Computed values

gas-phase dissociative ionization e⁻ + Rh(iPr-amd)(CO)2 → Rh(iPr-amd)(CO) + CO⁺ + 2 e⁻, iPr-amd: N,N'-diisopropylacetamidinato
functional: r²SCAN-D4//ωB97X-D3(BJ)
remark: not checked against measurements
Eth (thermochemical, 0 K): 16.35 eV

gas-phase dissociative electron attachment e⁻ + ZnMe(SiH3) → ZnMe⁻ + SiH3
functional: B2GP-PLYP-D3(BJ)//ωB97X-D3(BJ)
remark: not checked against measurements
Eth (thermochemical, 0 K): 2.16 eV

gas-phase dissociative electron attachment e⁻ + SiMe2(SiMe3) → SiMe2⁻ + SiMe3
functional: PBE0-D3(BJ)//ωB97X-D3(BJ)
remark: not checked against measurements
Eth (thermochemical, 0 K): 1.97 eV

loss of O⁻ from CrO2 on gas-phase electron attachment to leave neutral CrO
functional: PBE0-D3(BJ)//ωB97X-D3(BJ)
remark: not checked against measurements; the double hybrid and the other functionals disagree
Eth (thermochemical, 0 K): 3.57 eV